amorphous In-Zn-O with In:Zn = 1:2, Zn atom (neighbours O at 1.94, 1.99 and 2.01 Å; H at 1.68 Å; nearest metal Zn at 2.94 Å; 1.68 Å from the defect) at an O vacancy holding two H (charge +2; as one H on metal and a hydroxyl; the missing O was bonded to 2 In and 2 Zn; nearest metals Zn at 1.9 Å, In at 2.4 Å, Zn at 2.7 Å, In at 2.7 Å and Zn at 3.1 Å)
functional: HSE06 ΔSCF on r2SCAN geometries
remark: not checked against measurements; a learned potential made the glass; without the cell's charged background, about 0.2 eV higher per unit of positive charge
XPS chemical shift ΔEb of the Zn 2p level relative to its mean in the defect-free film: 0.44 eV

amorphous Ga-Zn-O with Ga:Zn = 5:1, Zn atom (neighbours O at 1.92, 1.92 and 1.96 Å; H at 1.62 Å; nearest metal Ga at 2.85 Å; 1.62 Å from the defect) at interstitial H (charge -1; as H on metal; nearest metals Zn at 1.6 Å, Ga at 1.8 Å, Ga at 2.7 Å, Ga at 2.8 Å and Ga at 2.8 Å)
functional: r2SCAN ΔSCF
remark: not checked against measurements; a learned potential made the glass; usually not the lowest form at this charge; without the cell's charged background, about 0.2 eV higher per unit of positive charge
XPS chemical shift ΔEb of the Zn 2p level relative to its mean in the defect-free film: 0.13 eV

amorphous-phase InGaZnO4, Zn atom (with a share of the trapped electrons; neighbours O at 2.03, 2.04 and 2.07 Å; nearest metal In at 2.64 Å; 5.49 Å from the defect) at interstitial H (charge -1; as a hydroxyl; nearest metals Ga at 2.6 Å, Ga at 2.7 Å, In at 2.9 Å, Ga at 3.0 Å and Ga at 3.4 Å)
functional: HSE06 ΔSCF on r2SCAN geometries
remark: not checked against measurements; a learned potential made the glass; metals trap two of the electrons, and in HSE06 such forms are almost never as stable as charge +1; includes a lasting rearrangement of the glass; without the cell's charged background, about 0.2 eV higher per unit of positive charge
XPS chemical shift ΔEb of the Zn 2p level relative to its mean in the defect-free film: 0.32 eV

non-crystalline In–Ga–Zn oxide with [In]:[Ga]:[Zn] = 3:1:1, Zn atom (neighbours O at 1.92, 1.96, 2.06, 2.23 and 2.23 Å; nearest metal Ga at 2.92 Å), quenched, defect-free, sample ID 7
functional: LAK ΔSCF on r2SCAN geometries
remark: not checked against measurements; a learned potential made the glass
XPS chemical shift ΔEb of the Zn 2p level relative to its mean in the defect-free film: 0.30 eV

amorphous In3GaZn2O8 capped with amorphous HfO2, Zn atom (bonded to 2 O at 1.96 to 2.06 Å and 1 Hf at 3.06 Å; 1.5 Å from the defect's centre; 1.0 Å into the amorphous In3GaZn2O8 from the interface) at an O vacancy (charge 0; 0.1 Å into the amorphous HfO2 from the interface) in a stack
functional: r2SCAN ΔSCF on HSE06 geometries
remark: atoms' shifts narrowly missed their lab check; one small model of the interface
Zn 2p BE shift (reference: mean peak position inside the amorphous In3GaZn2O8, defect absent): -0.53 eV

amorphous HfO2 on amorphous InGaZn4O7, Zn atom (bonded to 4 O at 1.95 to 2.12 Å; 2.0 Å from the defect's centre; 1.5 Å into the amorphous InGaZn4O7 from the interface) at an O vacancy (charge 0; 0.6 Å into the amorphous InGaZn4O7 from the interface) in a stack
functional: HSE06 ΔSCF
remark: atoms' shifts narrowly missed their lab check; one small model of the interface
Zn 2p CLS vs. the same atom with the defect absent: -0.12 eV

amorphous In-Ga-Zn oxide (In:Ga:Zn = 1:2:1), Zn atom (with a share of the trapped electrons; neighbours O at 1.94, 1.97 and 2.00 Å; nearest metal Ga at 2.51 Å; 1.54 Å from the defect) at an O vacancy (charge 0; the missing O was bonded to 2 In and 1 Ga; nearest metals Zn at 1.5 Å, Ga at 1.8 Å, In at 2.2 Å, In at 2.4 Å and In at 3.7 Å)
functional: r2SCAN ΔSCF
remark: not checked against measurements; a learned potential made the glass
XPS chemical shift ΔEb of the Zn 2p level relative to its mean in the defect-free film: 0.28 eV

non-crystalline In–Ga–Zn oxide with [In]:[Ga]:[Zn] = 1:4:1, Zn atom (neighbours O at 1.91, 1.97 and 2.01 Å; H at 1.71 Å; nearest metal Zn at 2.71 Å; 1.71 Å from the defect) at an O vacancy holding one H (charge +1; as H on metal; the missing O was bonded to 1 In, 1 Ga and 2 Zn; nearest metals Zn at 1.9 Å, Zn at 1.9 Å, In at 2.2 Å, Ga at 2.5 Å and Ga at 3.6 Å)
functional: HSE06 ΔSCF on r2SCAN geometries
remark: not checked against measurements; a learned potential made the glass; without the cell's charged background, about 0.2 eV higher per unit of positive charge
XPS chemical shift ΔEb of the Zn 2p level relative to its mean in the defect-free film: 0.56 eV

amorphous Ga-Zn oxide (Ga:Zn = 1:2), Zn atom (neighbours O at 1.84, 1.87 and 1.92 Å; nearest metal Zn at 2.98 Å; 2.12 Å from the defect) at an O vacancy (charge +2; the missing O was bonded to 4 Zn; nearest metals Zn at 1.9 Å, Zn at 2.1 Å, Zn at 2.4 Å, Zn at 3.0 Å and Zn at 3.3 Å)
functional: LAK ΔSCF on r2SCAN geometries
remark: not checked against measurements; a learned potential made the glass; without the cell's charged background, about 0.2 eV higher per unit of positive charge
XPS chemical shift ΔEb of the Zn 2p level relative to its mean in the defect-free film: 0.81 eV

non-crystalline In–Ga–Zn oxide with [In]:[Ga]:[Zn] = 2:1:1, Zn atom (with a share of the trapped electrons; neighbours O at 1.96 and 1.98 Å; H at 2.00 Å; nearest metal Ga at 2.47 Å; 1.53 Å from the defect) at an O vacancy holding one H (charge -1; as H on metal; the missing O was bonded to 1 In, 1 Ga and 1 Zn; nearest metals Zn at 1.5 Å, Ga at 1.8 Å, In at 2.0 Å, Ga at 2.7 Å and Zn at 3.5 Å)
functional: LAK ΔSCF on r2SCAN geometries
remark: not checked against measurements; a learned potential made the glass; the structure isn't a minimum in HSE06; it may ionize in a larger cell; metals trap two of the electrons, and in HSE06 such forms are almost never as stable as charge +1; without the cell's charged background, about 0.2 eV higher per unit of positive charge
XPS chemical shift ΔEb of the Zn 2p level relative to its mean in the defect-free film: 0.31 eV

non-crystalline In–Ga–Zn oxide with [In]:[Ga]:[Zn] = 5:1:6, Zn atom (with a share of the trapped electrons; neighbours O at 1.90, 1.94 and 2.04 Å; nearest metal In at 2.53 Å; 2.26 Å from the defect) at interstitial H (charge -1; as a hydroxyl; nearest metals Zn at 2.3 Å, Zn at 2.4 Å, Zn at 2.5 Å, In at 2.5 Å and Zn at 2.8 Å)
functional: r2SCAN ΔSCF
remark: not checked against measurements; a learned potential made the glass; it may ionize in a larger cell; metals trap two of the electrons, and in HSE06 such forms are almost never as stable as charge +1; without the cell's charged background, about 0.2 eV higher per unit of positive charge
XPS chemical shift ΔEb of the Zn 2p level relative to its mean in the defect-free film: -0.21 eV

non-crystalline In–Ga–Zn oxide with [In]:[Ga]:[Zn] = 1:3:2, Zn atom (neighbours O at 1.96, 2.07 and 2.23 Å; H at 1.56 Å; nearest metal Zn at 2.79 Å; 1.56 Å from the defect) at interstitial H (charge -1; as H on metal; nearest metals Zn at 1.6 Å, Ga at 1.9 Å, Ga at 2.7 Å, Zn at 2.7 Å and Zn at 3.6 Å)
functional: r2SCAN ΔSCF
remark: not checked against measurements; a learned potential made the glass; usually not the lowest form at this charge; without the cell's charged background, about 0.2 eV higher per unit of positive charge
XPS chemical shift ΔEb of the Zn 2p level relative to its mean in the defect-free film: 0.18 eV